Simulation summary

Within rVV10, ZrPtS₄ in No. 12 is found to have a lowest optical phonon at the zone centre (negative if imaginary) of -110.4 cm⁻¹.
Within MACE-MPA-0 (machine-learned potential), Ti3Mo3Co7 in R3m is found to have a lowest optical phonon at the zone centre (negative if imaginary) of 89.45 cm⁻¹.
LiAg7 in Fm-3m was studied in GFN1-xTB (tight binding), where its lowest optical phonon at the zone centre (negative if imaginary) equals 59.74 cm⁻¹.
willemite-II Si₃N₄ (under 16 GPa pressure) was studied in GFN1-xTB (tight binding), where its lowest optical phonon at the zone centre (negative if imaginary) equals 226.1 cm⁻¹.
Al₂O₃ in No. 160 (-2.4% [0001] uniaxial strain) was studied in PET-MAD-S 1.6+D3(BJ) (machine-learned potential), where its lowest optical phonon at the zone centre (negative if imaginary) equals 242.0 cm⁻¹.
Within PET-OMAD-S+D3(BJ) (machine-learned potential), CdHg₂Zn₂Te₅ in No. 44 (+2.25% [100] uniaxial strain, lateral dimensions fixed) is found to have a lowest optical phonon at the zone centre (negative if imaginary) of 15.21 cm⁻¹.
Within PBE+D3(BJ), Al₃PAs₂ in No. 156 is found to have a lowest optical phonon at the zone centre (negative if imaginary) of 65.61 cm⁻¹.
Within PET-OMat-S (machine-learned potential), an atomically thin sheet of SrPbPCl is found to have a lowest optical phonon at the zone centre (negative if imaginary) of 63.13 cm⁻¹.
Within DFT-PBE, WMoO₆ in No. 99 (remark: doubtful) is found to have a lowest optical phonon at the zone centre (negative if imaginary) of -364.5 cm⁻¹.
An atomically thin sheet of ZrS₂ was studied in DFT-r2SCAN, where its lowest optical phonon at the zone centre (negative if imaginary) equals 156.5 cm⁻¹.
hexagonal PtSn was studied in DFT-PBE, where its lowest optical phonon at the zone centre (negative if imaginary) equals 69.80 cm⁻¹.
3R-MoSe₂ (under biaxial strain of -1.5% in the (0001) plane) was studied in GFN1-xTB (tight binding) (remark: doubtful: it relaxed to a cell whose proportions differ from the given one's by over 8%), where its lowest optical phonon at the zone centre (negative if imaginary) equals 134.2 cm⁻¹.
Within MACE-MPA-0+D3(BJ) (machine-learned potential), Cd₃Mg₃SSe₅ in No. 156 is found to have a lowest optical phonon at the zone centre (negative if imaginary) of 22.04 cm⁻¹.
Within DFT-PBEsol, GaBP₂ in No. 115 (in the unit cell of InBP₂) is found to have a lowest optical phonon at the zone centre (negative if imaginary) of 172.5 cm⁻¹.
Within PBE+D3(BJ), ScSbSe₂Te in No. 160 is found to have a lowest optical phonon at the zone centre (negative if imaginary) of 52.23 cm⁻¹.
BaPbSn2O6 in Amm2 (+1% biaxial strain in the (001) plane) was studied in DFT-PBEsol, where its lowest optical phonon at the zone centre (negative if imaginary) equals -41.47 cm⁻¹.